Simulation summary

At the scalar-relativistic PBE0 level, the O–Au pair (neutral atoms, isolated) (lowest electronic state found, relative to the separated-atom limit) (remark: not checked against measurements) shows an interatomic potential at 1.1 Å of 35.09 eV, an interatomic potential at 1.2 Å of 19.40 eV, an interatomic potential at 1.3 Å of 9.834 eV, an interatomic potential at 1.4 Å of 4.154 eV, an interatomic potential at 1.5 Å of 0.905 eV and an interatomic potential at 1.6 Å of -0.854 eV.
At the HSE06 level, TlCu6S4 (#139) (r2SCAN-optimized geometry) shows a ρλ along the a axis at constant λ of 27.7 ×10⁻¹⁶ Ω m², a product of bulk resistivity and electron mean free path for current along c, with constant mean free path of 155 ×10⁻¹⁶ Ω m² and a resistivity-mean free path product ρλ in the constant-λ approximation (from the orientationally averaged conductivity) of 38.2 ×10⁻¹⁶ Ω m².